Computed values

With TPSS, we obtain for Co2GeSi (001) (space group P21) (13.7 Å film) a work function of 4.45 eV.